At the r²SCAN level, CsCdI2Br [Pmm2] (remark: doubtful: it includes the strain energy of another functional's geometry) shows a ΔE vs. Pmmm order of 13.41 meV per atom.
At the GGA-PBE level, IrNi2Cu [P4/mmm] (remark: doubtful) shows a ΔE vs. Pmmm order of 68.41 meV per atom.
At the GGA-PBEsol level, Ca6As2Cl3Br3 [P-4m2] shows a ΔE vs. Pmmm order of -2.663 meV per atom.
According to RPBE, Sc2In3AlN6 [Fmmm] (Fmmm order with 67% unlike pairs) (remark: doubtful: it includes the strain energy of another functional's geometry) has a ΔE vs. Pmmm order of -4.062 meV per atom.
According to GGA-PBE, Mg3CdF8 [Cmcm] has a ΔE vs. Pmmm order of -18.91 meV per atom.
At the r²SCAN level, ZrGe2SiO8 [Amm2] shows a ΔE vs. Pmmm order of -21.41 meV per atom.
At the MACE-MPA-0 (machine-learned potential) level, GeHf3O8 [Amm2] shows a ΔE vs. Pmmm order of -8.551 meV per atom.